DFT results

Calculations on Ca6AgAu2 (space group Immm) with DFT (r2SCAN) yield a mean Bader charge (Ca) of 1.16 e, a mean Bader charge (Ag) of -2.24 e and a mean Bader charge (Au) of -2.37 e.

With DFT (r2SCAN), we obtain for EuCmV2O8 (space group I-4m2) a mean Bader charge (Eu) of 2.19 e, a mean Bader charge (Cm) of 2.25 e, a mean Bader charge (V) of 2.26 e and a mean Bader charge (O) of -1.12 e.